DFT results

1. NiFeMn (space group P3m1), (11-20) surface, 3.6 Å film: GGA-PBEsol (remark: doubtful) magnetic moment 1.5 μB/atom
2. InGaSSe (space group R3m): HSE06@PBE calculated band gap 1.1 eV
3. AgW3 (space group Pm-3m), neutral H(i) defect, 32-atom cell, W-rich: DFT-LDA (remark: doubtful: it includes the strain energy of another functional's geometry) formation energy -0.3 eV
4. MgSiO3 (space group Imm2), Al substituting for Si (site 1 of 2), 1 in 6: GGA-PBE (remark: doubtful) net spin moment of the cell 0.962 μB
5. CuAu-I ordered InGaAs2 (space group P-4m2), neutral In vacancy, 32-atom cell: r²SCAN (remark: doubtful: the moment doesn't fit the electron count, so bands are partly filled on this k-mesh) calculated gap between filled and empty levels 0.000 eV
6. delta-TiH2 (space group Fm-3m), (111) surface, 12.8 Å film: optB88-vdW (remark: doubtful: it includes the strain energy of another functional's geometry) surface energy 1.5 J/m2
7. TaCr3CN3 (space group P3m1), (11-20) surface, 4.1 Å film: GGA-PBEsol (remark: doubtful) work function 4.2 eV
8. ZrHf4Se10 (space group C2/m), ultrathin sheet, 2 layers: PBE+D3(BJ) (remark: doubtful) electron effective mass 0.33 m_e
9. PdPtSi2 (space group P21/m), (010) surface, 7.1 Å film: rev-vdW-DF2 work function 5.0 eV
10. ZnYNaN2 (space group I4mm), (100) surface, 5.3 Å film: GGA-PBE mean distance to the nearest neighbour 2.006 Å, distance between the film's outermost nuclei 3.833 Å, shortest distance between two atoms 1.802 Å
11. Be3ZnO4 (space group I-42m), Li substituting for Be (site 1 of 2), under +0.5% of biaxial strain in the (001) plane, 1 in 15: GGA-PBEsol lattice constant a 4.046 Å, lattice constant c 7.960 Å, mean distance from the doped site to its 4 nearest neighbours 1.862 Å, change in volume per atom 1.947 %
12. Ga4TeSeS2, ultrathin sheet: DFT-LDA (remark: doubtful: the cell and its end members may not have kept one structure) energy of mixing from Ga2SeS and Ga2TeS as such sheets -0.092 meV/atom